DFT results

La2ScGaO6 in P2_1/c, no. 14 by r2SCANh → computed energy gap 6.00 eV
TiIr2NiSi4 in Pm by PET-OMat-S (machine-learned potential) → V/N 14.1 Å³ per atom